Calculated properties

HSE06 with spin-orbit coupling where it matters, averaged at 300 K predicts that Li3CdZn2In3As3P3 (Pmm2) (carriers: both) has an avg. mh* at the HSE06 level of 0.25 m_e.

HSE06 with spin-orbit coupling where it matters, averaged at 300 K, over all directions gives Y3AsN4 (R3m) an avg. mh* at the HSE06 level of 0.59 m_e.

HSE06 with spin-orbit coupling where it matters, averaged at 300 K, over all directions predicts that MoSiN4 (P-6m2) has an avg. mh* at the HSE06 level of 0.52 m_e.

HSE06 with spin-orbit coupling where it matters, averaged at 300 K, over all directions predicts that Ag8SF6 (R-3) has an avg. mh* at the HSE06 level of 1.63 m_e.

HSE06 with spin-orbit coupling where it matters, averaged at 300 K, over all directions predicts that NaSbSe2 (P3_112) (carriers: both) has an avg. mh* at the HSE06 level of 1.59 m_e.

HSE06 with spin-orbit coupling where it matters, averaged at 300 K, over all directions predicts that Al2GeSe (I-42d) has an avg. mh* at the HSE06 level of 0.62 m_e.

HSE06 with spin-orbit coupling where it matters, averaged at 300 K, over all directions predicts that ZrNb2WO4(AsO4)4 (P4) (carriers: holes) has an avg. mh* at the HSE06 level of 0.61 m_e.